- HfZrWTiTe8 (space group C2): PET-OMat-S (machine-learned potential) (remark: doubtful: it includes the strain energy of another functional's geometry) energy of mixing from Zr2WTiTe8 and Hf2WTiTe8 in the C2/m structure -0.470 meV/atom